| Compound | Case | Functional | Remark | Bader charge of Ge (ground state) [e] | Bader charge of Ge (with the core hole, counting its charge) [e] |
|---|---|---|---|---|---|
| bare Ge(100), with buckled dimers (p(2×2)) | surface Ge atom (bonded to 3 Ge, and to Si of the adsorbate; 0.4 Å below the adsorbate-free surface's top heavy atom) beside reacted SiH3Cl (split into SiH3 (on Ge) and Cl (on Ge)), coverage 0.78 per nm² | r²SCAN on r²SCAN+rVV10 geometries | other products may be lower | -0.15 | -0.64 |